Calculated properties

HSE06 run on MgO (Fm-3m), Na on Mg's site next to Na on Mg's site, charge 0, spin 1, about D2h symmetry, nucleus: Mg with 6 O at 2.07 to 2.20 Å, 4.5 Å from the atom with the most spin, mean of 4 alike (remark: HSE06, which gave the structure, may spread the hole too far; the isotropic part lacks core polarization) finished: A_iso(²⁵Mg) = 0.57 MHz, anisotropic ²⁵Mg hyperfine coupling constant b (A∥ = a + 2b) = -0.11 MHz